First-principles data

monoclinic hafnium(IV) oxide (space group P2_1/c, monoclinic), Si(Hf)-Si(Hf), lowest-energy configuration for each charge state
functional: HSE06
remark: not checked against measurements
relaxation volume at charge -2, Fermi level at the top of the valence band: 5.1 Å^3
V_rel (q = -2, E_F = CBM): 5.0 Å^3
linear strain dependence of the formation energy under in-plane biaxial tension on (001), defect charge -2, Fermi level pinned at the valence band edge: 1 meV/%
strain derivative of the defect formation energy under uniaxial tension along [100], charge state -2, Fermi level at the VBM: -109 meV/%

W(110)-(2×1) with 0.5 ML of O in threefold hollow sites, C atom (in C2H6N; bonded to 3 H and N; one of 2 alike) of the adsorbed product of the step SiMe3(NMe2) → SiMe3* + NMe2*, coverage = 0.88/nm2
functional: r2SCAN ΔSCF on r2SCAN+rVV10 geometries
remark: its lab check passed, but had no case like this; the product may have lower forms
E_B(C 1s) (E_F = 0, calibrated to one experimental line): 285.18 eV

amorphous In-Ga-Zn-O (In:Ga:Zn = 1:1:4), In atom (neighbours O at 2.10, 2.11, 2.12, 2.15 and 2.23 Å; nearest metal Zn at 2.98 Å; 4.83 Å from the defect) at an O vacancy holding one H (charge 0; as H on metal; the missing O was bonded to 1 Ga and 2 Zn; nearest metals Zn at 1.7 Å, Ga at 1.8 Å, Zn at 2.1 Å, Zn at 3.1 Å and Zn at 3.2 Å)
functional: r2SCAN
remark: a learned potential made the glass; it may ionize in a larger cell; this form is never the stable one in HSE06
s-like net spin within the atom's PAW radius: 0.005 electrons
atomic p spin population (PAW sphere): 0.002 electrons
d-projected spin population within the atomic PAW sphere: 0.001 electrons

a-GaZnO (Ga:Zn = 1:5), O atom (neighbours Zn at 1.92 Å (which has 4 O), Zn at 1.96 Å (4 O), Zn at 2.04 Å (5 O), Zn at 2.07 Å (4 O)), defect-free quenched configuration #3
functional: r2SCAN ΔSCF
remark: not checked against measurements; a learned potential made the glass
core-electron binding energy shift ΔCEBE of O 1s from the O mean in the defect-free film: -0.14 eV

amorphous In-Ga-Zn-O (In:Ga:Zn = 2:3:1), O atom (neighbours Ga at 1.96 Å (which has 4 O), In at 2.22 Å (5 O), In at 2.27 Å (5 O), In at 2.30 Å (6 O); 2.42 Å from the defect) at an O vacancy (charge +2; the missing O was bonded to 4 In; nearest metals In at 2.2 Å, In at 2.4 Å, In at 2.6 Å, Ga at 2.7 Å and In at 2.8 Å)
functional: LAK on r2SCAN geometries
remark: such values missed their lab check; a learned potential made the glass
C_Q(¹⁷O): 3.06 MHz
asymmetry parameter of the nuclear quadrupole interaction: 0.62

reaction Sc(Me-amd)Cp2* → Sc(cyclo[CCHCHCHCH])(Me-amd)(Cp)* + H* on Sc/Si-terminated ScSi(010) (axes c < a < b), Me-amd: N,N'-dimethylacetamidinate
functional: RPBE//rev-vdW-DF2
remark: this method puts whole depositions too far uphill; an adsorbate's ring lies on the surface, and has nearly left its metal
ΔE_rxn (species adsorbed separately): -0.32 eV

amorphous In-Ga-Zn-O (In:Ga:Zn = 1:3:6), O atom (bonded to 2 In and 1 Ga; 2.74 Å from the defect) at an O vacancy holding two H (charge 0; as two H on metals; the missing O was bonded to 2 Ga and 1 Zn; nearest metals Ga at 1.8 Å, Ga at 1.9 Å, Zn at 2.5 Å, Ga at 2.6 Å and Zn at 3.2 Å)
functional: HSE06 on r2SCAN geometries
remark: such values missed their lab check; a learned potential made the glass
C_Q(¹⁷O): 4.10 MHz

perovskite-phase CaTiO3 with Na occupying 4 of the Ca sites and Ta occupying 4 of the Ti sites in 8 formula units, one stress-free quasi-random supercell, space group: P1, pseudocubic axes: a ≤ b ≤ c, single domain, temperature: 0 K, strain: fixed
functional: LDA
remark: the same calculation in r2SCAN+rVV10 missed its lab check; the perovskite cell's tilts and polarity may come from its cation order; the cell is polar, so this may be a frozen ferroelectric's response; r2SCAN+rVV10 overestimates undoped CaTiO3's permittivity
ε_r along a between E = −1 and +1 MV/cm: 89.1
change in a-axis polarization from 0 to 1 MV/cm for the field polarity with the smaller response: 7.59 μC/cm2
dielectric energy density under 1 MV/cm applied in the less polarizable sense along a: 3.71 J/cm³
polarization change ΔP along a under 1 MV/cm applied in the dielectrically softer sense: 8.00 μC/cm2
dielectric energy density under 1 MV/cm applied in the more polarizable sense along a: 3.96 J/cm³

amorphous In-Ga-Zn-O (In:Ga:Zn = 5:1:3), Zn atom (bonded to 4 O; 2.37 Å from the defect) at interstitial H (charge -1; as a hydroxyl; nearest metals Zn at 2.4 Å, Zn at 2.5 Å, In at 2.7 Å, In at 3.0 Å and Zn at 3.1 Å)
functional: r2SCAN
remark: such values missed their lab check; a learned potential made the glass; it may ionize in a larger cell; metals trap two of the electrons, and in HSE06 such forms are almost never as stable as charge +1; the sign means little, as η is near 1
C_Q(⁶⁷Zn): -20.8 MHz
asymmetry parameter of the nuclear quadrupole interaction: 0.96

CH3OH* dissociating to CH2OH* + H* on Ru(10-15) at 2.4 Me-amd/nm², 1.69 nm² cell, Me-amd: N,N'-dimethylacetamidinate
functional: r2SCAN+rVV10//rev-vdW-DF2
remark: not checked against measurements
ΔE_rxn (species adsorbed separately): -0.29 eV

gaseous GeMe2Cl2, name: dichlorodimethylgermane
functional: binary-encounter-Bethe (BEB) theory on Hartree-Fock orbitals with an ωB97M-V threshold
remark: this method missed its lab check
maximum of the total ionization cross section σ_ion(E) for electron collisions: 14.8 Å²

CHOH on (CH3)3CN-precovered Mo(110) (2.9 (CH3)3CN/nm²), A = 1.75 nm²
functional: optB88-vdW//rev-vdW-DF2
remark: the same calculation in rev-vdW-DF2 missed its lab check on clean surfaces
formation energy referenced to gas-phase CH4, H2O and H2: 1.18 eV

Zn at the Mo(110)/bcc Ta(110) coincidence interface, 1 solute per 0.63 nm², 9:8 surface unit cell match, twist angle 19.5°, Ta strain 1.1% and 1.1%
functional: r2SCAN
remark: not checked against measurements; an idealized interface, with no sites tried inside the Ta; an atom of the conductor has entered the other material
minimum segregation energy over all sites, relative to a substitutional site in bulk Mo (negative if bound): -0.38 eV

cubic yttrium sesquioxide, Fe(Y), charge +1, spin 2, on the Y site with 6 O at a mean 2.28 Å, about Ci symmetry, nucleus: Y with 6 O at 2.22 to 2.39 Å, 3.43 Å from the atom with the most spin, mean of 2 alike
functional: HSE06
remark: hardly checked against measurements for such a metal; the isotropic part lacks core polarization
⁸⁹Y isotropic hyperfine coupling constant: -1.69 MHz
anisotropic ⁸⁹Y hyperfine parameter b (A∥ = a + 2b): -0.26 MHz

clean (111) surface of germanium in its 2×2 adatom reconstruction, reaction SiF4(g) → SiF3* + F* (dissociative adsorption; SiF3 goes to the Ge rest atom and F to the Ge adatom) at an adatom and the nearest rest atom (bare Ge and bare Ge), surface supercell of 1.66 nm²
functional: r2SCAN+rVV10
Si–Ge distance for the bond formed in the reaction, in the product: 2.36 Å
F–Ge distance for the bond formed in the reaction, in the product: 1.75 Å

H2O2 adsorbed on Ir(111) precovered with 3.1 acac per nm², 1.61 nm² cell, acac: acetylacetonate
functional: optB88-vdW//rev-vdW-DF2
remark: the same calculation in rev-vdW-DF2 missed its lab check on clean surfaces; the layer has a lower arrangement that the search missed; the search may have missed a lower arrangement of the layer; the clean surface's cell may differ in width; it binds differently on the clean surface
adsorption energy relative to that on the clean surface (positive = destabilized): 0.15 eV

t-phase Hf0.5Zr0.5O2 (space group P42/nmc) with 3.12 cation% Ba and 6.25 cation% Ta, no applied stress, one SQS realization with cell contents Zr15Hf14Ta2BaO64
functional: HSE06 on r2SCAN+rVV10 geometries
remark: not checked against measurements; the tetragonal cell is distorted, and is tetragonal only on average
calculated band gap (counting any defect levels): 5.43 eV

added nitrogen atom in amorphous Ru72B28, in one cell, at the highest saddle of the easiest endless path, with nearby atoms Ru 1.90, Ru 1.92, Ru 2.00, Ru 2.03, B 2.05 Å away, without zero-point energy
functional: r2SCAN
remark: not checked against measurements; a most stable site has a host atom moved to another place, and a lower one may have been missed; for H in metallic glasses such barriers are mostly above the measured ones; a learned potential made the glass
diffusion energy barrier: 1.77 eV

quartz-type germanium(IV) oxide, Vac(Ge)-P(Ge), charge -1, C1 symmetry, local vibrational mode: the highest of 6 found about its light atoms, mainly a stretch of O-P
functional: r2SCAN
remark: further local modes may be missing
squared amplitude of the normalised mass-weighted eigenvector on one O atom at a distance of 1.46 Å from the defect P: 0.57
mode kinetic energy fraction on the defect P: 0.41
inclination to the c axis of the motion of the phosphorus atom in the defect: 43 degrees

AlP (space group F-43m), interstitial F at the Al core of the 30° Shockley partial, Burgers vector 1/6⟨112⟩, line along ⟨110⟩, glide plane (111), core structure: glide set, with its core atoms paired along the line, one defect per 15.5 Å of line
functional: r2SCAN
distance between F and its closest neighboring atom at the core, charge -1: 1.93 Å
q_Löwdin(F) at the dislocation core, defect charge q = -1: -0.49 e
separation between the most favourable binding site and the centre of the dislocation core in charge state -1: 5.2 Å
excess Voronoi cell volume in the defect-free core at its preferred segregation site (charge state -1): 2.8 %

first transition state in the aqueous cleavage of the B-O bond of B(OH)2-OSi(OH)3 (a cluster model of borosilicate glass) by H3PO4, 1 further explicit water, etchant at 1 mol/L, associative path; at this point: B-O forms
functional: ωB97M-V/SMD//B3LYP-D4
B–O(leaving group) Wiberg bond index: 0.85
IAO charge on the central B atom: 0.91 e
IAO partial charge of the leaving oxygen atom: -0.89 e
Wiberg index of the developing B···O bond: 0.38

Ti_6 cluster supported on a WS2 monolayer, most stable cluster geometry obtained, surface reaction not included
functional: rev-vdW-DF2
remark: the same calculation in r2SCAN+rVV10 missed its lab check; the intact adatom is only metastable; rests on an intact structure that is metastable against reacting with the surface
binding energy per atom relative to isolated adatoms (positive = bound): 1.67 eV
E_detach (one atom to an isolated adatom): 2.12 eV

[Fe(C6H5O7)(OH)(H2O)2]²⁻ anion in water, octahedral, quintet, ligand bound by 1 alcohol OH and 2 carboxyl O, protonated at coordinated alcohol O; ligand, in any protonation state: citrate
functional: ωB97M-V/SMD//B3LYP-D4 with no outer waters
intrinsic atomic orbital (IAO) charge of the Fe atom: 1.38 e
ligand IAO charge, citrate: -2.71 e
mean IAO charge of the aqua ligands: 0.06 e
IAO fragment charge of the hydroxido ligand: -0.79 e
IAO charge on the most positive H: 0.428 e
spin population ρ_s(Fe): 3.76

ordered Mg0.5Zn0.5O (space group Pmc2_1, orthorhombic), Cu(Mg), atomically ordered alloy
functional: r2SCAN with HSE06 band edges
remark: this method missed its lab check
highest stable charge state: 1 e
lowest stable net charge: -1 e